First-principles data

amorphous In-Zn mixed oxide with a molar In-to-Zn ratio of 5:1, In atom (bonded to 5 O at 2.03 to 2.39 Å), defect-free, quenched sample 5 | LAK on r²SCAN geometries (remark: such values missed their lab check, which had only other elements; a learned potential made the glass; the sign means little, as η is near 1) | ¹¹⁵In NQCC (C_Q) -314 MHz
amorphous In-Ga oxide (In:Ga = 2:1), O atom (bonded to 2 In and 1 Ga; to 3 In without the defect; 2.40 Å from the defect) at interstitial H (charge -1; as H on metal; nearest metals In at 1.8 Å, In at 2.0 Å, Ga at 2.7 Å, In at 3.5 Å and In at 3.6 Å) | LAK on r²SCAN geometries (remark: such values missed their lab check; a learned potential made the glass; usually not the lowest form at this charge; includes a lasting rearrangement of the glass) | ¹⁷O quadrupole coupling C_Q (eQV_zz/h) 5.44 MHz
a shorted capacitor of polar (Pca21) HfO2 (111) between Ru(0001) electrodes, 6 cation planes thick, hcp Ru strained to fit the film, abrupt single-domain model, polarization counted from cubic fluorite, with 1/2 H added for each outermost cation at its top interface, polarized away from the top interface, at the interface that the polarization points toward | r²SCAN+rVV10 (remark: not checked against measurements) | d_int (last cation plane of the film to first plane of the electrode) 2.80 angstrom | first-layer buckling of the electrode 0.16 angstrom | net Bader charge on the half of the electrode adjacent to the interface -0.76 e/nm² | average Bader charge of the film's outermost O atoms -1.27 e | max. height of film O above the film's terminating cation layer 0.79 angstrom
formation of Mo(BCl2O)Cl4 from MoOCl3 and BCl3 via gas-phase addition | ωB97M-V//ωB97X-D3(BJ) (remark: not checked against measurements) | transition-state enthalpy at 298 K relative to the separated reactants, doublet path, step 2 of 2 -11.4 kJ mol⁻¹
freestanding Hf0.5Zr0.5O2 membrane with (-111) faces and 6 cation layers, derived from the monoclinic P21/c polymorph, Hf and Zr in alternate planes, with 2 H2O taken up on each face, doped with 1 Ge for Hf per 44 Å² cell, dopants in the second cation layer at the face with the higher vacuum level before doping | r²SCAN+rVV10 (remark: not checked against measurements) | effective coordination number averaged over Ge sites 5.7 | mean germanium bond length ⟨d⟩ 1.923 angstrom | mean Bader charge qB of germanium 2.51 e | mean change of the bond vectors well away from the dopants 0.01 angstrom
aqueous cleavage of the Ge-O bond of GeH2(GeH3)-OH (a cluster model of germanium) by HF with H3O⁺, 3 further explicit waters, etchant at 1 mol/L, its parts already together, associative path | ωB97M-V/SMD//B3LYP-D4 (remark: this method missed its lab check; rough, as its top isn't a saddle) | in vacuo electronic energy contribution to the free energy of activation at 25 °C -53.1 kJ mol⁻¹ | continuum solvation contribution to the Gibbs energy of activation at 25 °C 5.0 kJ mol⁻¹ | ZPE part of the Gibbs barrier (25 °C) 10.7 kJ mol⁻¹ | thermal enthalpy contribution to the Gibbs free energy of activation at 25 °C 4.2 kJ mol⁻¹
GaAs, interstitial Pt, neutral, 1e20 defects/cm³ | PBEsol (partly with r²SCAN force constants) + T-matrix and Boltzmann transport (remark: the same calculation in r2SCAN missed its lab check; rough, as an atom is too loosely held to be harmonic) | mean defect-induced phonon scattering rate at 0.5 THz 1.8 ns⁻¹ | mean defect-induced phonon scattering rate at 1 THz 9.8 ns⁻¹ | mean defect-induced phonon scattering rate at 1.5 THz 40 ns⁻¹ | mean defect-induced phonon scattering rate at 2 THz 83 ns⁻¹ | mean defect-induced phonon scattering rate at 3 THz 95 ns⁻¹ | mean defect-induced phonon scattering rate at 4 THz 69 ns⁻¹
the second transition state in the aqueous cleavage of the Si-N bond of Si(OH)3-NH2 (a cluster model of silicon nitride) by NH3, 3 further explicit waters, etchant at 1 mol/L, associative path; at this point: Si-N breaks | B3LYP-D4/C-PCM | distance between the central Si and the leaving N 2.621 angstrom | modulus of the imaginary frequency ωi 78 cm-1
layered hexagonal (held flat) Al0.75Sc0.25N with Zr on 6.25% of the cation sites and compensating vacancies on 2.08% of the cation sites, clamped to the wurtzite phase's (0001) plane at +1% biaxial strain, one quasi-random Al32Sc12Zr3N48 cell | LDA (remark: the same calculation in HSE06 missed its lab check) | computed band gap (counting any defect levels) 1.45 eV
aqueous H3PO4 etching of the Ge-O bond in a Ge(GeH3)(OH)2-OGeH3 cluster modelling native germanium oxide, 3 further explicit waters, etchant at 1 mol/L, associative path | r²SCAN-D4/SMD//B3LYP-D4 (remark: this method missed its lab check; no saddle was found, so a constrained structure stands in for it) | G_rel(TS2) at 25 °C (Ge–O bond rupture, isolated reactants = 0) 27.0 kJ mol⁻¹
B on Si's site with added H near the interface of pseudomorphic Si0.75Ge0.25 on Si(001), 0.7 Å into the Si from interface 1 | r2SCAN (remark: one site in one model; not checked against measurements) | binding energy (positive if bound) relative to interstitial H 6.8 Å into the Si (Fermi level at the VBM of Si0.75Ge0.25) 0.87 eV | binding energy (positive if bound) relative to interstitial H 6.8 Å into the Si (Fermi level at mid-gap of Si0.75Ge0.25) 0.87 eV | binding energy (positive if bound) relative to interstitial H 6.8 Å into the Si (Fermi level at the CBM of Si0.75Ge0.25) 0.34 eV
sapphire (Al2O3), interstitial Ru, charge 0, spin 1, about S6 symmetry, nucleus: O with 4 Al at 1.86 to 2.13 Å and 1 Ru at 2.22 Å, 2.22 Å from the atom with the most spin, mean of 6 alike | r²SCAN on HSE06 geometries (remark: the ground state is unsure) | ¹⁷O quadrupolar coupling constant CQ -1.38 MHz | Voronoi atomic spin population ρ 0.069 electrons
amorphous In-Ga-Zn oxide (In:Ga:Zn = 4:2:3), O atom (bonded to 3 In and 1 Zn; 3.06 Å from the defect) at an O vacancy (charge 0; the missing O was bonded to 2 In and 2 Zn; nearest metals Zn at 1.8 Å, In at 1.9 Å, Zn at 2.1 Å, In at 2.4 Å and Ga at 3.4 Å) | LAK on r²SCAN geometries (remark: such values missed their lab check; a learned potential made the glass) | ¹⁷O quadrupole coupling C_Q (eQV_zz/h) 4.36 MHz
S vacancy with added F near the interface of amorphous HfO2 on monolayer MoS2, 1.5 Å into the monolayer MoS2 from interface 1 | HISS (remark: one site in one model; not checked against measurements) | passivation reaction energy (negative = exothermic) with F2 molecules as the reservoir, EF at mid-gap of monolayer MoS2 -3.90 eV | passivation reaction energy (negative if exothermic) from HF, releasing 1/2 H2 (Fermi level at mid-gap of monolayer MoS2) -0.86 eV
amorphous HfO2 surface carrying 6.7 × 10¹⁴ OH/cm², band of the bend of OH bonded to two Hf (the highest in wavenumber of 6 such; one mode per cell) at the reacting site before the step O-H* + O-HfCl3* → (O)2HfCl2* + HCl (earlier: HfCl4 binds at O-H and loses Cl as HCl), 1.2 nm² cell | rev-vdW-DF2 (remark: not checked against measurements; one small patch, and a learned potential made the glass) | IR intensity per cell with the field normal to the surface 5.2 km/mol
gallium-doped Zn2SnO4 (P4122) with Ga substituting on 3.12% of Zn sites (7.7×10²⁰ cm⁻³), periodic array of neutral dopants, site beside 6 O, at the undoped r2SCAN lattice, site symmetry 2, no spin-orbit coupling | TASK on r²SCAN geometries (remark: the same calculation in HSE06 missed its lab check; another form is close in energy, and other methods may prefer it) | rigid-band optical mass m*_opt along c of the undoped crystal at matched electron density 0.421 m_e | m*_opt ⊥ c (undoped host, rigid bands, same n) 0.414 m_e
the aqueous oxidation of the Si-Si bond of Si(OH)3-Si(SiH3)2GeH3 (a cluster model of SiGe) by H2O2, 3 further explicit waters, etchant at 1 mol/L, multistep oxidation | ωB97M-V/SMD//B3LYP-D4 (remark: this method missed its lab check) | electronic energy of the pre-reaction complex with respect to the separated reactants -51.6 kJ mol⁻¹ | TS1 electronic energy relative to infinitely separated reactants (Si-O bond forming, H transferring) 9.4 kJ mol⁻¹ | electronic energy of the intermediate (IM, adduct) relative to the separated-reactant asymptote 1.9 kJ mol⁻¹ | second-TS electronic energy referenced to the separated reactants, Si-O forms, Si-Si breaks, O-O breaks and H transfer 38.8 kJ mol⁻¹ | product complex (PC) electronic energy relative to infinitely separated reactants -565.8 kJ mol⁻¹
bilayer of ZrSSe (S-Zr-Se from the bottom) in AbC AbC stacking, sites lettered from the bottom, anions in capitals | optB86b-vdW (remark: not checked against measurements) | electrostatic potential difference (vacuum above minus vacuum below) -43.7 mV | in-plane rigid-layer mode frequency 19.1 cm-1 | wavenumber of the rigid-layer breathing mode 36.5 cm-1
interstitial H atom near the interface of In0.5Ga0.5As strained in-plane to InP(001), 3.1 Å into the In0.5Ga0.5As from interface 1, bonded to 1 As at charge +1, bonded to 1 Ga at charge -1 | HSE06 (remark: one site in one model; one charge is only metastable; this method missed its lab check; includes rebonding) | vertical transition level relative to the valence band maximum of In0.5Ga0.5As, q = 0 → +1 0.73 eV | structural relaxation energy after vertical charging, q = 0 to q = +1 0.37 eV | configuration coordinate displacement ΔQ for the +1/0 transition 3.3 amu^½ Å
beta-Ga2O3 (C2/m), Fe on Ga's site next to Mg on Ga's site, in its lowest form at each charge | r2SCAN (remark: the supercell may bias an open shell's anisotropy; not checked against measurements) | P_min (q = -1, EF at VBM), lowest principal value of the elastic dipole tensor Pij (P > 0 for expansion) 5.3 eV | intermediate principal value of the force dipole tensor (elastic dipole, positive for dilation of the crystal) in the -1 charge state, EF at the valence band top 5.6 eV | largest principal value of the elastic dipole tensor in charge state -1 with the Fermi level at the VBM (positive for lattice expansion) 6.1 eV
Ge, defect pair of substitutional S and substitutional Si, at the measured lattice, charge +1, spin 1/2, about Cs symmetry, nucleus: Ge with 4 Ge at 2.44 to 2.45 Å, 3.92 Å from the atom with the most spin, mean of 2 alike | r²SCAN on HSE06 geometries | Voronoi atomic spin population ρ 0.029 electrons
Ag in place of one Ti atom in the top plane of the Si/Ti-terminated C54-TiSi2(131) surface, axes a < b < c | BEEF-vdW on rescaled rev-vdW-DF2 geometries (remark: the same calculation in rev-vdW-DF2 missed its lab check on pure metals) | formation energy of substitutional Ag on the Ti site (referenced to the elemental solids) 1.14 eV | segregation energy ΔE_seg referenced to a like site 4.6 Å beneath the surface (negative values favour this site) -2.07 eV
Al2SiO5 on GaN(0001), N atom (bonded to 1 Si at 1.89 Å and 3 Ga at 1.97 to 1.98 Å; bonded to the added Si; 1.6 Å into the GaN from the interface at the Ga face (0001) of GaN) at a Ga dangling bond (backed by three N) with Si in place of the Ga (charge 0; 0.7 Å into the GaN from the interface at the Ga face (0001) of GaN) in a stack | PBEsol ΔSCF on HSE06 geometries (remark: atoms' shifts narrowly missed their lab check; one small model of the interface) | N 1s chemical shift relative to the same atom in the absence of the defect 0.16 eV | N 1s chemical shift due to initial-state effects, relative to the same atom in the defect-free system 0.27 eV | final-state contribution to the N 1s core-level shift relative to the same atom without the defect -0.11 eV
β-Si3N4(0001) with 6.0 OH and 6.0 NH per nm², etch step (*N)SiF3 + HF(g) + H2O(g) → *NH + H2O(g) + SiF4(g) (HF breaking the last Si-N back bond, with H2O as the proton's relay; once the site has reacted with 2 HF), 1.50 nm² cell | transition-state theory on HSE06-D3(BJ)//r²SCAN+rVV10 with a ωB97M-V cluster correction (remark: r2SCAN+rVV10 missed its lab check on barriers; the adsorbed state has already changed a bond; the reference surface relaxed to a lower form; the surface is metastable, as it has a lower form) | log10 of the elementary-step rate constant in s⁻¹ from the adsorbed state at T = 25 °C -12.9 | log10 of the elementary-step rate constant in s⁻¹ from the adsorbed state at T = 250 °C -2.4 | log10 of the elementary-step rate constant in s⁻¹ from the adsorbed state at T = 600 °C 3.2